DFT results

[LDA on r2SCAN+rVV10 geometries] free-standing ZrO2 slab (parent phase: polar orthorhombic Pca21, orientation: (101), cation layers: 8), polar axis c, with 1 × (OH⁻ added on the positive face and H⁺ added on the negative face) per 37 Å² cell (remark: not checked against measurements; sensitive to the arrangement of H): vacuum level of the positively polarized surface relative to the negatively polarized surface = 0.00 eV
[HSE06 on r2SCAN+rVV10 geometries] free-standing Hf0.5Zr0.5O2 slab (parent phase: polar orthorhombic Pca21, orientation: (100), cation layers: 6), polar axis c, Hf and Zr in alternate planes, with 1 NH3 taken up on each face per 26 Å² cell (remark: not checked against measurements; sensitive to the arrangement of H): vacuum level of the positively polarized surface relative to the negatively polarized surface = -0.24 eV, IP − IP_bare (each from the bulk valence band edge and averaged over both faces) = -1.19 eV